Calculations on a Cl atom (bonded to Hf of the surface) of reacted GeCl4 (split into Cl3Ge (on O) and Cl (on Hf)) on amorphous HfO2 with 6.7 OH per nm² (coverage 0.84 per nm²) with PBEsol ΔSCF on r²SCAN+rVV10 geometries (remark: its lab check passed, but had no case like this; one small patch, and a learned potential made the glass; other products may be lower) yield a Cl 2p3/2 core ionization energy (relative to the vacuum level of the surface with no adsorbate, calibrated using one experimental peak) of 202.79 eV.